DFT results

MgZn$_7$O$_8$ (magnesium zinc oxide) (space group P3m1) by DFT (r2SCAN) -> volume 12 Å^3/atom